DFT (PBEsol) predicts that a sheet of Sn2W2S4Te3Se has an average nearest-neighbour interatomic distance of 2.523 Å, a z_max − z_min of the atomic positions of 3.507 Å, a lattice parameter a of 6.712 Å, a b-axis lattice constant of 13.44 Å and a ⟨d⟩ from the Sn site to its 6 NNs of 2.865 Å. DFT (r2SCAN) predicts that Ruddlesden-Popper Sr2SnO4 [I4/mmm] (under biaxial strain of +1.6% in the (110) plane, other dimensions fixed) has an average nearest-neighbour interatomic distance of 2.177 Å, a shortest bond length from Sn to its first coordination sphere of 2.048 Å and a maximum first-shell Sn–neighbour separation r_max of 2.084 Å. DFT-LDA gives a sheet of NbS2 (niobium sulfide) an average nearest-neighbour interatomic distance of 2.449 Å, a z_max − z_min of the atomic positions of 3.106 Å, a lattice parameter a of 3.280 Å and a ⟨d⟩ from the Nb site to its 6 NNs of 2.449 Å. DFT (PBEsol) predicts that TiMoH (titanium molybdenum hydride) [Cm] (-3% [001] uniaxial strain, lateral dimensions fixed) has an average nearest-neighbour interatomic distance of 1.824 Å, a shortest bond length from Ti to its first coordination sphere of 1.849 Å and a maximum first-shell Ti–neighbour separation r_max of 1.849 Å. PBE+D3(BJ) predicts that TaPtSe4 [P2/m] (on the lattice of TaPtS4) has an average nearest-neighbour interatomic distance of 2.531 Å and a ⟨d⟩ from the Se site to its 3 NNs of 2.545 Å. DFT (PBEsol) predicts that CaLa2TiO6 [P21/c] (+1.5% uniaxial strain along [010], other dimensions held) has an average nearest-neighbour interatomic distance of 2.089 Å, a shortest bond length from La to its first coordination sphere of 2.367 Å and a maximum first-shell La–neighbour separation r_max of 2.966 Å. DFT (PBEsol) predicts that HfTiGe2Si2 [F222] (-3% [100] uniaxial strain, lateral dimensions fixed) has an average nearest-neighbour interatomic distance of 2.604 Å, a shortest bond length from Ge to its first coordination sphere of 2.594 Å and a maximum first-shell Ge–neighbour separation r_max of 2.894 Å. PBE+D3(BJ) predicts that Mo4SSe4Te3 [P3m1] (+3% biaxial strain in the (0001) plane, other dimensions held) has an average nearest-neighbour interatomic distance of 2.581 Å, a shortest bond length from S to its first coordination sphere of 2.453 Å and a maximum first-shell S–neighbour separation r_max of 2.453 Å.